We ran DFT (r2SCAN) on the (10-1) surface of KZn8GaAl10S24 [P1] and found that its surface energy is 0.59 J/m2.
When a (11-20)-oriented surface of NaAg3Ta4O12 [R3c] is calculated with DFT (r2SCAN), the surface energy is 1.27 J/m2.
When the (20-23) surface of La3AlN [P63/mmc] is calculated with DFT (r2SCAN), the surface energy is 0.94 J/m2.
When a (530)-oriented surface of PdAg2S [Cmcm] is calculated with DFT (r2SCAN), the surface energy is 0.71 J/m2.
We ran DFT (r2SCAN) on a (10-11)-oriented surface of Ta4CN3 [P-6m2] and found that its surface energy is 2.95 J/m2.
We ran DFT (r2SCAN) on the (0001) surface of ZnWN2 [R3m] and found that its surface energy is 1.96 J/m2.
When the (10-11) surface of LiCa7Mg15GaO24 [P3m1] is calculated with DFT (r2SCAN), the surface energy is 1.27 J/m2.
When a (331)-oriented surface of Hf3GeSi5 [Cmcm] is calculated with DFT (PBEsol), the surface energy is 1.65 J/m2.
We ran DFT (r2SCAN) on a (20-21)-oriented surface of Ti3GeN2 [P63/mmc] and found that its surface energy is 1.68 J/m2.
When a (10-1)-oriented surface of TlGa5(OH)6F12 [P-1] is calculated with DFT (r2SCAN), the surface energy is 0.60 J/m2.
When a (311)-oriented surface of Li2CuSnBS5 [C2221] is calculated with DFT (r2SCAN) (remark: may be polar), the surface energy is 0.45 J/m2.
We ran DFT (r2SCAN) on a (110)-oriented surface of BaMg2Ga2N4 [P4/m] and found that its surface energy is 1.03 J/m2.